Computed values

Calculations on In$_{4}$AlN$_{4}$As in R3m, No. 160 (+2.4% uniaxial strain parallel to [0001]) with r²SCAN yield a unit-cell parameter a of 3.533 Å, a unit-cell edge length c of 46.54 Å, a crystallographic density D$_{x}$ of 6.112 g cm⁻³, a mean nearest-neighbor separation of 2.141 Å, a shortest bond length from Al to its first coordination sphere of 1.880 Å and a largest Al–ligand distance in the first coordination shell of 2.108 Å.
With GGA-PBEsol, we obtain for Ca$_{2}$CuGa$_{3}$Al$_{4}$ in P-4m2, No. 115 a heat of formation of -0.33 eV per atom.
With HSE06, we obtain for K$_{2}$ScInO$_{4}$ in P-6m2, No. 187 (under biaxial strain of +2% in the (0001) plane) a unit-cell parameter a of 3.329 Å, a unit-cell edge length c of 24.33 Å, a crystallographic density D$_{x}$ of 4.295 g cm⁻³, a mean nearest-neighbor separation of 2.340 Å, a shortest bond length from K to its first coordination sphere of 2.725 Å and a largest K–ligand distance in the first coordination shell of 2.754 Å.
With r²SCAN, we obtain for Er$_{2}$CF$_{2}$ in P-3m1, No. 164 an average volume per atom of 14.4 Å³/atom.
Calculations on Ni3AgCu2Al2 in Pmmm (on the lattice of Pt3AgCu2Al2) with GGA-PBEsol yield a D(E) averaged from about 0.2 eV below to about 0.2 eV above E$_{F}$ of 0.480 states/eV per atom, a Hill-averaged shear modulus G$_{H}$ of 39.12 GPa, a Young's modulus E in the Hill approximation of 100.7 GPa, a Poisson's ratio (Voigt–Reuss–Hill average) of 0.287, a polycrystalline longitudinal elastic wave velocity v$_{l}$ of 4.337 km s⁻¹ and a transverse sound velocity v$_{t}$ of the polycrystalline aggregate of 2.372 km s⁻¹.
Calculations on HfCrAl$_{6}$ in P4/mmm, No. 123 with LDA (VWN) yield a D(E) averaged from about 0.2 eV below to about 0.2 eV above E$_{F}$ of 0.458 states/eV per atom, a spin polarization near E$_{F}$ of 24.00 % and a largest on-site spin moment of 1.604 μB.
Calculations on NaAl$_{2}$S$_{3}$I in Cm, No. 8 (in the AgAl$_{2}$S$_{3}$I lattice) with r²SCAN (remark: doubtful) yield a hole effective mass (harmonic mean over directions) of 0.789 m_e.
Calculations on TaAlCo$_{3}$Cu in R3m, No. 160 with r²SCAN yield a theoretical bandgap energy of 0.00 eV.